{"compound": "Fe3TeO6", "space_group": "#148", "method": "PBE+U", "maximum spin magnetic moment on a single atom [Bohr magnetons]": 3.750}
{"compound": "AlIn2P3", "space_group": "#9", "method": "DFT-PBEsol", "formation energy from the elements [eV atom⁻¹]": -0.3}